{"formula": "ZnCrZr2", "sg": "P4/mmm", "case": "(110) surface, 11.5 Å slab", "xc": "DFT-HSE06", "remark": "doubtful: it includes the strain energy of another functional's geometry", "surface energy per unit area [J/m2]": 0.5}
{"formula": "Ga2In9Mg", "sg": "P4/mmm", "case": "substitutional Zn impurity at the Ga site, 1 in every 4 substituted", "xc": "DFT (LDA)", "remark": "doubtful: it includes the strain energy of another functional's geometry", "energy of substitution [eV]": 0.3}
{"formula": "PbS2 (lead(IV) sulfide)", "case": "(010) slab, thickness ~10 Å, Sn replacing the outermost Pb atoms", "xc": "DFT-PBEsol", "mean distance to the closest neighbouring atom [Å]": 2.307, "vertical distance between the top and bottom atoms [Å]": 6.999, "nearest-neighbour distance from a substitution site to the rest of the slab [Å]": 2.705}
{"formula": "Zn4Au5Hf", "sg": "P4/mmm", "case": "(110) surface, 4.4 Å slab", "xc": "DFT-PBEsol", "work function [eV]": 4.4}
{"formula": "Cu3Au", "sg": "P63/mmc", "case": "substitutional Ag impurity at the Cu site, 1 in every 18 substituted", "xc": "DFT-r2SCAN", "DOS near E_F (about ±0.4 eV) [states/eV per atom]": 0.310}
{"formula": "In7GaTe4Se4", "sg": "Pm", "case": "P substituting for Te (site 1 of 4), 1 in 8", "xc": "r2SCAN+D3(BJ)", "lattice parameter a [Å]": 7.172, "b [Å]": 4.147, "lattice parameter c [Å]": 16.88, "average nearest-neighbor distance at the 3-coordinate dopant site [Å]": 2.501, "lattice volume change on a per-atom basis [%]": -2.476}
{"formula": "AuBa2O2Cl", "sg": "R-3m", "xc": "SevenNet-0 (machine-learned potential)", "elastic tensor component C44 [GPa]": 6.50, "Hill-averaged Poisson ratio": 0.376, "longitudinal sound velocity v_l (polycrystalline) [km s⁻¹]": 3.302, "v_t (polycrystal) [km s⁻¹]": 1.472, "Debye temperature from elastic constants [K]": 165.1}
{"formula": "NaKRbSb", "sg": "P-3m1", "case": "(10-10) surface, 9.7 Å slab", "xc": "DFT-HSE06", "computed minimum direct energy gap [eV]": 0.425}